Simulation summary

* SrYZn2Ga2 [P-3m1]: DFT (r2SCAN) V/N 22.4 Å3/atom
* Ag2InF5 [Cmcm]: M06 calculated bandgap energy 3.35 eV